Task: estimate the PBEsol result for Pt3Cd3AlAs (Pmm2).
Answer: formation energy -0.32 eV/atom